Crystal, Case, Method, Remark, Electron barrier height for polarization directed away from the interface [eV], Electron injection barrier at the electrode to which the polarization points [eV], Depth of the valence-band maximum below the electrode Fermi level (P away from the interface) [eV], Schottky barrier for holes Φ_Bp (P toward the contact) [eV]
(001)-oriented polar orthorhombic Hf0.5Zr0.5O2 (space group Pca2_1) between short-circuited titanium-terminated TiN(111) electrodes, "t = 8 cation planes, cation-ordered alloy, rock-salt TiN strained to lattice-match the film, sharp single-domain model, P measured from the cubic fluorite phase, Pt substituted for the electrode metal in its first plane at the top interface, P directed toward the top interface", PBEsol with a finer k-mesh on r2SCAN+rVV10 geometries, the same calculation in HSE06 missed its lab check; an electrode reconstructed, 0.93, 2.50, 3.16, 1.59
(0001)-oriented wurtzite Al0.67Sc0.33N between shorted (111)-oriented platinum electrodes, "8 cation planes thick, ordered alloy with zigzag chains of the rarer cation, fcc Pt strained to fit the film, single domain, with 1/3 F added for each outermost cation at its top interface, polarized away from the top interface", r2SCAN+rVV10, the same calculation in HSE06 missed its lab check; an interface reacted, 2.07, 2.20, 1.29, 1.15
polar orthorhombic Hf0.5Zr0.5O2(111) thin film (space group Pca2_1) with iridium (111) top and bottom electrodes shorted together, "6 cation planes thick, ordered alloy, fcc Ir strained to fit the film, abrupt single-domain model, polarization counted from cubic fluorite, with 1 O removed for each outermost cation at its top interface, polarized away from the top interface", TASK on r2SCAN+rVV10 geometries, the same calculation in HSE06 missed its lab check, 1.93, 2.61, 3.38, 2.70
shorted FeCAP made of (111)-oriented Pca21 HfO2 and Ru(0001) electrodes, "6 cation planes thick, hcp Ru strained to fit the film, abrupt single-domain model, polarization counted from cubic fluorite, with 1/2 N added for each outermost cation at its top interface, polarized toward the top interface", RPBE on r2SCAN+rVV10 geometries, the same calculation in HSE06 missed its lab check, 2.01, 2.33, 2.57, 2.25
(001)-oriented polar orthorhombic HfO2 (space group Pca2_1) between short-circuited titanium-terminated TiN(111) electrodes, "8 cation planes thick, rock-salt TiN strained to fit the film, abrupt single-domain model, polarization counted from cubic fluorite, with 1/2 O added and 1/2 H added for each outermost cation at its top interface, polarized toward the top interface", HSE06 band edges on the r2SCAN+rVV10 line-up, this method missed its lab check, 1.53, 1.55, 4.62, 4.59
(0001)-oriented wurtzite AlN between shorted (111)-oriented platinum electrodes, "8 cation planes thick, fcc Pt strained to fit the film, abrupt single-domain model, with 1/3 N removed for each outermost cation at its top interface, polarized toward the top interface", RPBE on r2SCAN+rVV10 geometries, the same calculation in HSE06 missed its lab check; an electrode reconstructed, 2.98, 1.15, 1.30, 3.13
(0001)-oriented wurtzite AlN between shorted (001)-oriented nickel electrodes, "8 cation planes in the film, lattice mismatch taken up by straining the fcc nickel, sharp-interface monodomain model", RPBE on r2SCAN+rVV10 geometries, the same calculation in HSE06 missed its lab check; the electrode is strained by up to 5.8%, 2.59, 2.71, 1.75, 1.63
(001)-oriented polar orthorhombic Hf0.5Zr0.5O2 (space group Pca2_1) between short-circuited oxygen-terminated IrO2(100) electrodes, "8 cation planes thick, ordered alloy, rutile IrO2 strained to fit the film, abrupt single-domain model, polarization counted from cubic fluorite, with 1 O removed for each outermost cation at its top interface, polarized toward the top interface", spin-polarized r2SCAN+rVV10 on geometries relaxed without spin, the same calculation in HSE06 missed its lab check; some inner layers became tetragonal or distorted; an electrode reconstructed, 3.60, 1.66, 1.01, 2.95